First-principles data

free-standing (001) slab of monoclinic (P21/c) ZrO2 with 6 cation layers, NH3 uptake: 1 per 27 Å² per face / one-shot HSE06 on r2SCAN+rVV10 orbitals and geometries (remark: not checked against measurements) / γ_surf (mean of both faces, relative to the crystal and free NH3 at 0 K) 0.8 J/m² / energy with respect to the bulk monoclinic (P21/c) phase and isolated NH3 at 0 K 218.5 meV per cation / ΔE per adsorbed NH3 with respect to the clean film (negative when adsorption is favored) -1.162 eV
free-standing (201) slab of antipolar orthorhombic (Pbca) Hf0.5Zr0.5O2 with 5 cation layers, indexed with a = 10.0 Å, b = 5.2 Å, c = 5.1 Å, alternating Hf/Zr layers, no adsorbates / r2SCAN+rVV10 (remark: not checked against measurements; it may have no barrier to the lower form; only metastable) / γ_surf (mean of both faces) 1.9 J/m² / relative energy with the bulk monoclinic (P21/c) phase set to zero 894.1 meV per cation / ΔE above the lowest-energy configuration found for the same film 10 meV per cation / magnitude of the vacuum-level offset between the two faces 0.33 eV
free-standing (100) slab of antipolar orthorhombic (Pbca) HfO2 with 7 cation layers, indexing cell: 10.0 × 5.2 × 5.0 Å, adsorbates: none / HSE06 on r2SCAN+rVV10 geometries (remark: not checked against measurements) / γ_surf (mean of both faces) 2.0 J/m² / relative energy with the bulk monoclinic (P21/c) phase set to zero 526.9 meV per cation / energy of the uncleaved crystal above the bulk monoclinic phase (space group P21/c) 57.8 meV per cation / magnitude of the vacuum-level offset between the two faces 0.24 eV